First-principles data

HISS predicts that the (010) surface of Cd4HgSeTe4 (space group Cm) (9.1 Å film) has an E_vac − E_VBM of 5.99 eV.
HSE06 hybrid DFT gives the (100) surface of Rb2RuCl4Br2 (space group I4/mmm) (14.2 Å film) an E_vac − E_VBM of 7.02 eV.
r2SCAN meta-GGA predicts that the (010) face of AgCs2Cl7 (space group I4/mmm) (11.3 Å thick layer) has an E_vac − E_VBM of 7.12 eV.
MS0 predicts that the (110) face of Rb2TeSe2 (space group Cmc2_1) (6.3 Å thick layer) has an E_vac − E_VBM of 3.88 eV.
HLE17 predicts that the (100) face of Ga2InAs2Sb (space group Imm2) (8.4 Å thick layer) has an E_vac − E_VBM of 5.91 eV.
r2SCAN meta-GGA gives the (110) face of ZnMg2O3 (space group Cmc2_1) (9.8 Å thick layer) an E_vac − E_VBM of 6.10 eV.
DFT (PBEsol) gives the (11-20) face of NiAs-type baria (space group P6_3/mmc) (11.2 Å thick layer) an E_vac − E_VBM of 2.08 eV. Measurements on BaO (Fm-3m) find an ionisation energy of 5 eV (photoemission threshold).
r2SCAN+rVV10 predicts that the (10-10) face of PtCuF6 (space group R-3) (7.2 Å thick layer) has an E_vac − E_VBM of 8.40 eV.
DFT (PBEsol) gives the (110) surface of SnGeO4 (space group I41md) (9.2 Å film) an E_vac − E_VBM of 8.01 eV.
HSE06 hybrid DFT predicts that a (010) film of MgCd4Se5 (about 9 Å thick ({110} on the underlying cubic axes)) has an E_vac − E_VBM of 6.42 eV.
r2SCAN+D3(BJ)-ATM predicts that the (100) face of Ag2NaAsO4 (space group I-42m) (4.9 Å thick layer) has an E_vac − E_VBM of 4.86 eV.
HSE06 hybrid DFT predicts that the (100) face of Zn2MgS2Te (space group Imm2) (6.0 Å thick layer) has an E_vac − E_VBM of 5.66 eV.
DFT (PBEsol) gives the (010) face of ScLa3O6 (space group Amm2) (14.0 Å thick layer) (remark: doubtful: the cell's symmetry or starting geometry may have kept it from a lower structure) an E_vac − E_VBM of 4.61 eV.
HSE12s+SOC gives a nanosheet of MoTaSe4 (space group Cm) (thickness of 2 layers) (remark: doubtful: this k-mesh is coarse for a metal) an E_vac − E_VBM of 5.57 eV.
r2SCAN+rVV10 predicts that the (11-20) face of Ag2CaSrAs2 (space group P-3m1) (4.5 Å thick layer) has an E_vac − E_VBM of 3.66 eV.
optB88-vdW gives the (11-20) face of In2CaGe2 (space group P-3m1) (4.4 Å thick layer) an E_vac − E_VBM of 4.34 eV.